{"compound": "AlAsSiS", "space_group": "P3m1", "system": "sheet, 2 layers", "method": "r2SCAN+D3(BJ)", "direction-averaged hole mass mh (harmonic mean) [m0]": 0.183}
{"compound": "SrO2 (strontium oxide)", "space_group": "Cmcm, #63", "system": "(100) surface, 12.9 Å thin film", "method": "HSE", "ionization potential [eV]": 5.05}
{"compound": "Na2Li2HfO4", "space_group": "C2/m", "system": "(001) surface, 12.2 Å film", "method": "GGA-PBEsol", "ionization potential [eV]": 4.23}
{"compound": "CdI2-type ZrTe2", "system": "Ru atom occupying a Zr lattice site, substituted fraction x = 1/9", "method": "MACE-MPA-0 (machine-learned potential)", "remark": "doubtful: it includes the strain energy of another functional's geometry", "substitutional energy [eV]": 2.55}
{"compound": "Mn2As2O7", "space_group": "C2/m, #12", "system": "(110) surface, 15.7 Å thin film", "method": "HSE12", "remark": "not the ground state", "maximum site-projected spin moment [Bohr magnetons]": 4.642}
{"compound": "LaRhGeO", "space_group": "P4/nmm, #129", "system": "(100) surface, 6.2 Å thin film", "method": "r²SCAN", "near-Fermi-level density of states (DOS, window half-width ≈ 0.2 eV) [states/eV per atom]": 0.368}
{"compound": "Ta4Nb4HfTiC10", "space_group": "P2/m", "method": "TPSS", "calculated VBM–CBM gap [eV]": 0.00}
{"compound": "CuSnSb", "space_group": "F-43m", "system": "(110) surface, 11.4 Å film", "method": "GGA-PBEsol", "surface formation energy [J m-2]": 0.55}
{"compound": "P8Se11S", "space_group": "P1, #1", "method": "r2SCAN+D3(BJ)", "V/N [Å³ per atom]": 24.9}
{"compound": "Ga2Si2O7", "space_group": "C2/m, #12", "method": "GGA-PBEsol", "calculated VBM–CBM gap [eV]": 3.65}
{"compound": "intermetallic Mg6ZnGa", "space_group": "Fmmm, #69", "system": "Sn atom occupying a Mg lattice site (next to 2 Ga, 8 Mg and 2 Zn), substituted fraction x = 1/24", "method": "r²SCAN", "substitutional energy [eV]": 0.02}
{"compound": "intermetallic LaTi2Rh2", "space_group": "I4/mmm, #139", "system": "Lu atom occupying a La lattice site, substituted fraction x = 1/5", "method": "GGA-PBEsol", "substitutional energy [eV]": 0.03}
{"compound": "CdZn3Se2Te2", "space_group": "R3m, #160", "system": "(11-20) surface, 6.3 Å thin film", "method": "HSE", "calculated VBM–CBM gap [eV]": 2.54}
{"compound": "Rb2CuCl2Br2", "space_group": "Cmce, #64", "method": "GGA-PBEsol", "formation energy per atom [eV per atom]": -1.35}
{"compound": "PdPt5B4 (palladium platinum boride)", "space_group": "C2, #5", "method": "HSE", "V/N [Å³ per atom]": 12.1}
{"compound": "intermetallic Mn4FePtNi4", "space_group": "P4/m, #83", "system": "(110) surface, 9.4 Å thin film", "method": "GGA-PBEsol", "near-Fermi-level density of states (DOS, window half-width ≈ 0.2 eV) [states/eV per atom]": 0.674, "spin polarization ratio near the Fermi energy [%]": -38.39, "maximum site-projected spin moment [Bohr magnetons]": 3.916}
{"compound": "AlIn3SbTe3", "space_group": "Immm", "method": "PET-MAD-S 1.6 (machine-learned potential)", "Hill-averaged shear modulus GH [GPa]": 25.16, "polycrystalline Young's modulus (Hill) [GPa]": 64.01, "Γ-point frequency of the computational cell's topmost phonon branch [cm^-1]": 208.4, "Voigt-Reuss-Hill Poisson ratio ν_VRH": 0.272, "longitudinal sound velocity vl (polycrystalline) [km/s]": 3.531, "polycrystalline transverse sound velocity [km/s]": 1.976}
{"compound": "Pb4S2SeTe", "space_group": "R-3m, #166", "system": "(10-10) surface, 6.2 Å thin film", "method": "AM05", "calculated minimum vertical band gap [eV]": 0.498}
{"compound": "GaBNP", "space_group": "C2/m, #12", "method": "SevenNet-l3i5+D3(BJ) (machine-learned potential)", "V/N [Å³ per atom]": 12.6}
{"compound": "Ba2ThCu2Se5 (barium thorium copper selenide)", "space_group": "C2/m, #12", "method": "r²SCAN", "me* [m0]": 0.53}
{"compound": "Ti6Mo2Al3Co", "space_group": "Cmmm", "method": "optPBE-vdW", "near-Fermi-level density of states (DOS, window half-width ≈ 0.4 eV) [states/eV per atom]": 0.706, "spin polarization ratio near the Fermi energy [%]": 8.58, "maximum site-projected spin moment [Bohr magnetons]": 0.526}
{"compound": "Si4C3Ge", "space_group": "Pmm2, #25", "system": "N atom occupying a C lattice site (site 2 of 2), substituted fraction x = 1/12", "method": "r²SCAN", "lattice parameter a [Å]": 3.087, "length of lattice vector b [Å]": 6.932, "c [Å]": 4.609, "⟨d⟩ from the doped site to its 4 NNs [Å]": 2.026, "change in average atomic volume [%]": -0.156}
{"compound": "Co2Ni2GeSi3", "space_group": "Pm, #6", "system": "neutral antisite Si on the Ge sublattice, 32-atom cell, chemical potentials of the pure elements", "method": "r²SCAN", "E_form [eV]": -0.58}
{"compound": "Sc4In2Al2ON7", "space_group": "Cm", "system": "middle pair", "method": "HSE", "remark": "doubtful: it includes the strain energy of another functional's geometry", "pair binding energy (negative = bound) [eV]": 0.298}